TaSeS, sheet / DFT-LDA (remark: doubtful: the cell and its end members may not have kept one structure) / ΔE_mix vs. isostructural 2D TaS2 and 2D TaSe2: -6.449 meV per atom